copper in #225, substitutional Mo-F pair (both on Cu sites), 108-site supercell, 4.58 Å apart, on lattice sites 4.37 Å apart, sharing no host neighbours; r2SCAN; shortest F-Cu distance 2.24 Å; displacement of F off the lattice site 0.38 Å